Calculated properties

With r2SCAN+rVV10, we obtain for the reaction Ru(tmm)(CO)3 → Ru(tmm)(CO)2* + CO* (Ru(tmm)(CO)3 = tricarbonyl(trimethylenemethane)ruthenium) at a full inhibitor layer of isopropanol (bound by iPrOH → C3H7O* + ½ H2; 5.0 per nm²), less one molecule per cell, on clean (100) surface of TiN (in-plane cell area 1.78 nm²) (remark: not checked against measurements; from a constrained structure, not a true saddle; its electronic state is in doubt; the top may be a constrained point on the way into the layer) a surface reaction barrier starting from the adsorbed state of 1.23 eV.